## SrZn<sub>2</sub>TeO<sub>6</sub> (R-3)
r2SCAN meta-GGA results
static permittivity: 10.9

## ordered HgS<sub>0.2</sub>Se<sub>0.8</sub> (R3m)
HISS results
calculated band gap: 0.21 eV

## ordered Nb<sub>3</sub>Mo<sub>0.5</sub>W<sub>1.5</sub> (Amm2)
PBEsol+DMFT results
largest lasting moment of a d shell in the paramagnet: 0.090 μB
largest instantaneous moment of a d shell: 1.744 μB
mass enhancement of the quasiparticles: 1.062

## Cu5Ge (Cmmm)
vdW-DF2 results
energy of formation: 0.09 eV per atom

## MgZnSeTe (R3m)
BEEF-vdW results
mean electron mass: 0.13 electron masses

## YPt<sub>2</sub>Zn (P4/mmm)
r2SCAN meta-GGA results
density: 12.92 g/cm³
mean distance to the nearest neighbour: 2.881 Å
lattice constant a: 4.229 Å
lattice constant c: 3.913 Å
mean distance from the Zn site to its 12 nearest neighbours: 2.917 Å

## MoAu<sub>5</sub> (Cmmm)
SevenNet-0 (machine-learned potential) results
remark: not the ground state
bulk modulus: 139 GPa

## Sc<sub>3</sub>Al<sub>2</sub>GaN<sub>6</sub> (P3m1)
r2SCAN meta-GGA results
lowest optical phonon at the zone centre (negative if imaginary): 79.10 cm⁻¹
mean lattice thermal conductivity at 300 K: 42.34 W/(m K)
lattice thermal conductivity across the c axis at 300 K: 52.67 W/(m K)
mean lattice thermal conductivity at 300 K with a single isotope of each element: 42.76 W/(m K)

## Cs<sub>2</sub>TlTaSe<sub>4</sub> (I-42m)
DFT (PBEsol) results
mean electron mass: 0.93 electron masses

## Al<sub>4</sub>PAs<sub>2</sub>Sb (R3m)
r2SCAN+D4 results
energy of formation: -0.50 eV per atom

## Cd6Be2Se5Te3 (P3m1)
PET-OMat-S+D3(BJ) (machine-learned potential) results
lowest optical phonon at the zone centre (negative if imaginary): 14.49 cm⁻¹

## Ni<sub>3</sub>Au<sub>3</sub>Ag<sub>2</sub> (Fmm2)
r2SCAN meta-GGA results
remark: doubtful
energy of formation: 0.20 eV per atom

## BaAg<sub>2</sub>Sn<sub>3</sub> (P6/mmm)
DFT (PBEsol) results
energy of formation: -0.33 eV per atom

## Mg<sub>2</sub>Pt<sub>3</sub>Zn<sub>3</sub> (Amm2)
r2SCAN meta-GGA results
electron-phonon coupling constant λ: 0.227
electrons' mean free path at 300 K: 21.40 nm

## ordered Cs<sub>0.75</sub>Rb<sub>0.25</sub>Cl (Cmmm)
DFT (PBEsol) results
remark: doubtful
hole mass (harmonic mean over directions): 1.662 m_e

## LaAgCu<sub>4</sub> (F-43m)
PET-OMat-S (machine-learned potential) results
shear modulus (Hill average): 23.26 GPa
Young's modulus (Hill average): 64.13 GPa
elastic constant C11: 119.0 GPa
elastic constant C12: 72.44 GPa
elastic constant C44: 23.24 GPa
Poisson's ratio (Hill average): 0.379